DFT results

When O_i in a-In-Ga-Zn-O (In:Ga:Zn = 2:1:3) (charge -2, as an oxide ion, with O bonded to Zn at 1.94 Å, Zn at 1.98 Å, In at 2.19 Å, In at 2.36 Å) is calculated with r2SCAN (remark: a learned potential made the glass), the highest harmonic wavenumber of the defect with the host atoms frozen is 552 cm⁻¹ and the Bader partial charge on that oxygen is -1.25 e.

When the reaction O-H* + SiMe3(OEt) → O-SiMe2(OEt)* + CH4 (first ligand exchange) on α-cristobalite SiO2(101) with 4.9 single Si-OH groups per nm² (slab model with a 1.63 nm² lateral cell) is calculated with RPBE//r2SCAN+rVV10 (remark: not checked against measurements), the adsorption energy before reaction (negative if bound) is 0.03 eV, the energy of the separated products relative to the separated reactants is -1.20 eV, the energy of reaction from isolated reactants to adsorbed products, before any product desorbs is -1.03 eV and the energy cost of desorbing the gaseous product from the surface is -0.18 eV.

When gaseous SiH2BrI (name: bromoiodosilane) is calculated with binary-encounter-Bethe (BEB) theory on Hartree-Fock orbitals with an ωB97M-V threshold (remark: not checked against measurements), the total EI cross section (70 eV) is 12.8 Å², the total EI cross section (100 eV) is 11.8 Å², the total EI cross section (200 eV) is 8.64 Å², the total EI cross section (500 eV) is 4.75 Å² and the total EI cross section (1000 eV) is 2.80 Å².

We ran r2SCAN+rVV10 on tetragonal (P42/nmc) HfO2 with Mg on 3.12% of the cation sites and compensating vacancies on 1.56% of the O sites (clamped to the polar phase's (001) plane at +1% biaxial strain, in its own lowest orientation, one quasi-random Hf31MgO63 cell) (remark: the tetragonal cell is distorted, and is tetragonal only on average) and found that its mean Z* of Mg is 2.25 e, its mean Z* of Hf is 5.16 e and its mean Z* of O is -2.58 e.

When the (20-23) surface of Ru [P63/mmc] (unreconstructed, terrace ending in a close pair of planes, vicinal to (10-11), lowest-energy edge termination in PBEsol, whose least coordinated atom is Ru with 7 neighbours) is calculated with r2SCAN+rVV10 on rescaled PBEsol geometries (remark: not checked against measurements), the E_vac − E_F is 4.81 eV. Experiment gives Ru (hcp, P63/mmc) a work function of 4.68 eV (polycrystal).

We ran PBE0-D3(BJ) on the gas-phase reaction BEt3 + NH3 → BEt2(NH2) + C2H6 (remark: not checked against measurements; the barrier from the reactants' complex may be much higher) and found that its Δ‡H (one step, 298 K, from separated reactants) is 75.8 kJ/mol and its activation entropy ΔS‡ at 298 K and 1 bar, elementary step, referenced to the isolated reactants is -158 J/(mol K).

When a-InGaZnO (In:Ga:Zn = 2:2:1) with one O atom replaced by F (E_F at the conduction band edge, referenced to half the total energies of F2 and O2) is calculated with DD-PBE0 (remark: a learned potential made the glass; not checked against measurements; some sites trap no further electrons), the standard deviation of the formation energy over sites, charge state +1 is 0.26 eV.

When polar orthorhombic (Pca21) ZrO2 with Mg on 3.12% of the cation sites and compensating vacancies on 1.56% of the O sites ((001) film at 0% biaxial strain, one quasi-random Zr31MgO63 cell, uniform polarization reversal through the tetragonal structure) is calculated with r2SCAN+rVV10 (remark: not checked against measurements), the energy barrier for polarization reversal is 32.5 meV per formula unit, the energy of the switched state relative to the initial state, with the dopant sites unchanged is 7.9 meV per formula unit and the spontaneous polarisation along c, taken as half the switched charge is 49.4 μC cm⁻².

We ran RPBE//rev-vdW-DF2 on Mo(cyclo-CCHCHCHCHCH)(C6H6)* → Mo(C6H6)* + cyclo-CCHCHCHCHCH* on Mo(111) and found that its forward barrier E_a,fwd, referenced to the adsorbed reactant is 0.38 eV.

We ran r2SCAN-D4//ωB97X-D3(BJ) on the gas-phase dissociative electron attachment e⁻ + Rh(MeCp)(C4H6) → Rh(C4H6) + MeCp⁻ (ligand: butadiene) (remark: not checked against measurements) and found that its 0 K thermochemical threshold energy is 2.85 eV.

When an O atom (neighbours Zn at 1.84 Å (which has 3 O), In at 2.09 Å (6 O), In at 2.11 Å (6 O); 3.0 Å from the defect) at an O vacancy (charge 0; the missing O was bonded to 1 In, 1 Ga and 2 Zn; nearest metals Ga at 1.7 Å, In at 1.8 Å, Zn at 2.5 Å, Zn at 2.6 Å and Ga at 3.4 Å) in melt-quenched amorphous InGaZnO4 (quench rate 270 K/ps) is calculated with LAK with a full core hole on r2SCAN geometries (remark: such values missed their lab check; a learned potential made the glass), the shift in the O K-edge absorption threshold with respect to the same atom without the defect is -0.14 eV and the O K-edge XAS spectral centroid relative to that of the same atom in the absence of the defect is -0.07 eV.

When the gas-phase ligand-exchange reaction NbBr5 + Al(CH3)2Cl → NbBr4Cl + Al(CH3)2Br is calculated with CCSD(T)//ωB97X-D3(BJ) (remark: not checked against measurements), the reaction enthalpy ΔH_r (298 K) is 2.8 kJ/mol.